Q: What does LDA (Quantum ESPRESSO, on a learned potential's structure, mesh ang: 32) give for a (10-11) grain boundary in Ru with C in hole 2?
A: The GB segregation energy E_seg per defect is -0.66 eV and the specific grain-boundary energy is -0.17 J m⁻².